Computed values

According to GGA-PBEsol, substitutional copper on the zinc site in ordered Rb₂Cd₀.₅Zn₀.₅Sn (space group C2/m) (substituted fraction x = 1/4) (remark: doubtful: the moment doesn't fit the electron count, so bands are partly filled on this k-mesh) has a net spin moment of the cell of 0.750 μB and a largest spin moment on one atom of 0.088 μB.

At the r²SCAN level, substitutional gallium on the titanium site in geikielite (magnesium titanium trioxide) (space group R-3) (substituted fraction x = 1/8) shows a net spin moment of the cell of 1 μB and a largest spin moment on one atom of 0.190 μB.

At the GGA-PBEsol level, substitutional bromine on the tellurium site (7-fold site) in KNaPtTe₂ (space group Cmc2₁) (substituted fraction x = 1/12) shows a net spin moment of the cell of 0.995 μB and a largest spin moment on one atom of 0.164 μB.

At the GGA-PBEsol level, a neutral missing scandium atom (site 2 of 2) in Sc₄In₃N₇ (space group Immm) (28-atom host supercell) (remark: doubtful: the moment doesn't fit the electron count, so bands are partly filled on this k-mesh) shows a net spin moment of the cell of 1.286 μB and a largest spin moment on one atom of 0.262 μB.

According to GGA-PBEsol, a neutral lithium antisite on the yttrium site in Li₂LaYTe₄ (space group P2/m) (32-atom host supercell) (remark: doubtful) has a net spin moment of the cell of 0.399 μB and a largest spin moment on one atom of 0.056 μB.

According to GGA-PBEsol, a neutral Li interstitial in Li3SbNi2O6 (space group C2/m) (36-atom cell) has a net spin moment of the cell of 11 μB and a largest spin moment on one atom of 1.500 μB.

At the r²SCAN+rVV10 level, a neutral missing tin atom in La₂FeSnO₆ (space group R-3) (40-atom host supercell) (remark: not the ground state) shows a net spin moment of the cell of 20 μB and a largest spin moment on one atom of 4.093 μB.

At the GGA-PBEsol level, P substituting for Mg in MgVO3 (space group Cmcm) (1 in 6) shows a net spin moment of the cell of 7 μB and a largest spin moment on one atom of 1.534 μB.